P incorporated on the N sublattice (P(N)) in VZrCN (P3m1) (11.1% P) was studied in DFT-PBE, where its unit-cell edge length a equals 3.044 angstrom, its lattice constant c equals 5.605 angstrom, its doped-site bond distance d_avg, averaged over the 7 nearest neighbours equals 2.399 angstrom and its relative change in mean atomic volume equals 3.002 %.

An atomically thin sheet of BiSbSe₂I₂ (Pmc2₁) (1 layer) was studied in DFT (LDA), where its VBM depth below vacuum equals 5.94 eV.